DFT results

Task: estimate the PBE0 result for Sr2SiB2O7 (P-421m).
Answer: PBE0 band gap 7.71 eV

Q: What does PBE0 give for Sr2BeSi2O7 (P-421m, no. 113)?
A: The PBE0 band gap is 7.55 eV.

Task: estimate the PBE0 result for Mg6CdZnO8 (P4/mmm).
Answer: PBE0 band gap 3.68 eV